crystal, space group, case, functional, result
Ag2Zn3Al2, C2/m, "neutral B interstitial, 28-atom cell", r²SCAN+D4+SOC, density of states N(E) averaged over approximately EF ± 0.4 eV 0.296 states/eV per atom
tetragonal BaAg2BiP, P4/nmm, "Mg at the Ag position (Mg_Ag) (4-fold site), 1 in 16", r²SCAN+SOC, density of states N(E) averaged over approximately EF ± 0.4 eV 0.218 states/eV per atom
Ba5Ag3, Fmmm, "Mg substituting for Ag (10-fold site), 1 in 12", HSE12s, density of states N(E) averaged over approximately EF ± 0.4 eV 0.891 states/eV per atom
trigonal Hf2NbC3, P-3m1, "Ta at the Hf position (Ta_Hf), 1 in 8", vdW-DF-cx, density of states N(E) averaged over approximately EF ± 0.4 eV 0.258 states/eV per atom
monoclinic Ni6Ag2SnPb11, Pm, -, GGA-PBEsol, density of states N(E) averaged over approximately EF ± 0.4 eV 0.500 states/eV per atom
monoclinic Zr4Ta2Si5, C2/m, -, AM05, density of states N(E) averaged over approximately EF ± 0.4 eV 0.459 states/eV per atom
hexagonal Ta4AlC3, P6_3/mmc, "Cd at the Al position (Cd_Al), 25% Cd", r2SCAN meta-GGA, density of states N(E) averaged over approximately EF ± 0.4 eV 0.281 states/eV per atom
monoclinic Co2PdNiGe8, C2, -, GGA-PBEsol, "density of states N(E) averaged over approximately EF ± 0.4 eV 0.314 states/eV per atom; E_mix (ref. Co3NiGe8 and Pd3NiGe8, both C2) 8.538 meV/atom"
cubic VCrIrSi, F-43m, -, SOGGA, density of states N(E) averaged over approximately EF ± 0.4 eV 0.529 states/eV per atom; Voigt–Reuss–Hill shear modulus 98.62 GPa; polycrystalline Young's modulus (Hill) 265.2 GPa; C11 431.5 GPa; C12 210.8 GPa; C44 91.50 GPa
tetragonal Ta4CoSi, I422, "neutral antisite Ta on the Si sublattice (Ta_Si), 24-atom cell", r2SCAN meta-GGA, density of states N(E) averaged over approximately EF ± 0.4 eV 0.784 states/eV per atom
orthorhombic Y2Pt3NiGe4, C222, "Al at the Ge position (Al_Ge) (site 2 of 3), 1 in 12", GGA-PBEsol, density of states N(E) averaged over approximately EF ± 0.4 eV 0.541 states/eV per atom
tetragonal Cu6AlGe, P4/mmm, -, WC, density of states N(E) averaged over approximately EF ± 0.4 eV 0.306 states/eV per atom
MoPtNi4, F-43m, "Cu substituting for Ni, 1 in 16", SG4, density of states N(E) averaged over approximately EF ± 0.4 eV 0.999 states/eV per atom
trigonal MgLa3Al2, P-3m1, "neutral La vacancy (V_La) (next to 4 Al and 4 Mg), 48-atom cell", r²SCAN+D3(BJ), density of states N(E) averaged over approximately EF ± 0.4 eV 0.725 states/eV per atom
tetragonal Ta2Ir3Al3, P-4m2, -, GGA-PBEsol, density of states N(E) averaged over approximately EF ± 0.4 eV 0.643 states/eV per atom
orthorhombic HfSb2 (hafnium diantimonide), Pnnm, -, r²SCAN+SOC, density of states N(E) averaged over approximately EF ± 0.4 eV 0.264 states/eV per atom